Simulation summary

With r2SCAN+rVV10, we obtain for the reaction SiCl2(g) + H* → SiHCl2* (insertion in a surface bond) at a surface Si atom on H-covered Si(111) (1.15 nm² cell) (remark: not checked against measurements) an adsorption energy prior to reaction, negative for binding of -0.40 eV and an overall reaction energy, from the separated reactants to the product of -1.94 eV.

With HSE06-D3(BJ)//r2SCAN+rVV10 with a ωB97M-V cluster correction, we obtain for the etch step (*O)2SiF2 + FNO(g) → (*O)SiF3 + *ONO (FNO breaking the Si-O back bond; once the site has reacted with 1 HF) on α-cristobalite SiO2(101) with 4.9 single silanols per nm² (1.63 nm² cell) (remark: not checked against measurements) a pre-reaction adsorption energy (negative = favorable) of -0.42 eV and an energy of the product state with respect to the non-interacting reactants of -0.05 eV.

With RPBE//r2SCAN+rVV10, we obtain for the reaction SiH3CH3(g) → SiH2CH3* + H* (dissociative adsorption) at the two atoms of one dimer (bare Si and bare Si) on clean Si0.5Ge0.5(001)-2×1, strained to the lattice of Si (−2.0%) (2.36 nm² cell) (remark: not checked against measurements; one random arrangement of the alloy) an adsorption energy prior to reaction, negative for binding of 0.03 eV and an overall reaction energy, from the separated reactants to the product of -1.48 eV.

Calculations on the etch step *Al + *OH + HF(g) → *Al-F + H2O(g) (HF turning OH into H2O; once the site has reacted with 1 HF) on clean α-Al₂O₃(0001) (A = 1.37 nm² per surface cell) with HSE06-D3(BJ)//r2SCAN+rVV10 (remark: not checked against measurements) yield a pre-reaction adsorption energy, negative for a bound state of -0.63 eV and a reaction energy from the separated reactants to the separated products, at the best site found of -0.04 eV.

With HSE06-D3(BJ)//r2SCAN+rVV10, we obtain for the etch step (*N)2(*NH)SiBr + H2O(g) → (*N)2SiBr(OH)···*NH2 (H2O adding across the Si-N back bond (to *NH)) on β-Si₃N₄(0001) with surface group densities of 6.0 nm⁻² for NH₂ and 6.0 nm⁻² for NH (1.50 nm² slab model) (remark: not checked against measurements) a pre-reaction adsorption energy (negative = favorable) of -0.48 eV.

With r2SCAN+rVV10, we obtain for the ligand transfer F* + SiCl4 → Cl* + SiFCl3, which hands Cl to a top Ga atom (originally bonded to 3 F and 2 O) on fluorine-passivated β-Ga₂O₃(010) with 11.6 fluorine atoms per nm² (A = 1.37 nm² per surface cell) (remark: not checked against measurements; the surface is metastable, as it has a lower form) a pre-reaction adsorption energy, negative for a bound state of -0.78 eV and a reaction energy from the separated reactants to the adsorbed products, before desorption of -0.87 eV.

Calculations on the ligand transfer F* + BCl3 → Cl* + BFCl2, which hands Cl to a top Hf atom (originally bonded to 5 F and 1 O) on a-HfO₂ with 6.7 F/nm² (A = 1.19 nm² per surface cell) with HSE06-D3(BJ)//r2SCAN+rVV10 (remark: not checked against measurements; one patch of a glass that a learned potential made; the surface is metastable, as it has a lower form) yield a pre-reaction adsorption energy, negative for a bound state of -1.42 eV, a reaction energy at infinite separation of both reactants and products of -0.40 eV, a reaction energy from the separated reactants to the adsorbed products, before desorption of -0.76 eV and a desorption energy of the volatile product of 0.36 eV.

Calculations on the reaction H(g) + NH2* → NH* + H2(g) (abstraction by a radical) at a surface Si atom on 4H-SiC(112̄0) with H on all other sites (adjacent C-H group, surface supercell of 1.07 nm²) with ωB97M-V//r2SCAN+rVV10 (remark: not checked against measurements) yield an adsorption energy prior to reaction, negative for binding of 0.05 eV, an E_rxn (separated products vs. separated reactants) of 0.30 eV, a reaction energy from separated reactants to adsorbed products, before desorption of 0.23 eV and a desorption energy of the gas-phase product of 0.07 eV.

With r2SCAN+rVV10, we obtain for the ligand transfer F* + Hacac → acac* + HF, which hands acac to a top Zr atom (originally bonded to 6 F) on ZrF₄(1̄11) in the β phase (A = 1.80 nm² per surface cell) (remark: not checked against measurements) a pre-reaction adsorption energy, negative for a bound state of -1.57 eV, a reaction energy at infinite separation of both reactants and products of -0.40 eV, a reaction energy from the separated reactants to the adsorbed products, before desorption of -0.65 eV and a desorption energy of the volatile product of 0.25 eV.